compound, symmetry, system, functional, remark, average DOS within approximately ±0.4 eV of the Fermi level [states/eV per atom], spin polarization P close to the Fermi level [%], net magnetic moment of the simulation cell (spin only) [Bohr magnetons], largest on-site spin moment [Bohr magnetons]
Fe6Co4PdNi, P4mm, "Mn substituting for Fe (site 6 of 6), 16.7% Mn", HISS, doubtful: the cell isn't fully relaxed, 0.193, 8.61, 28.21, 3.959